Simulation summary

Al1 As1 Ga1 N1 in Pmm2, no. 25, ε_[100] = -0.75%, uniaxial by PW91 → electronic density of states near the Fermi level (within about 0.2 eV) 0.129 states/eV per atom
Ca1 Cd2 P2 in P-3m1, no. 164, pressure: 6 GPa by GGA-PBEsol → hole effective mass (harmonic mean over directions) 0.190 m0